{"formula": "α-cristobalite SiO₂(101) surface with 4.9 single silanol groups per nm²", "case": "band of the bend of OH bonded to Si (mixed with the Si-O stretch of OH bonded to Si; motion of the slab's own bonds; one mode per cell) at the reacting site before the step O-H* + HfCp(NMe2)3 → O-Hf(NMe2)3* + CpH, 1.6 nm² cell", "xc": "r2SCAN+rVV10", "remark": "such values missed their lab check in r2SCAN+rVV10", "harmonic frequency ω [1/cm]": 983}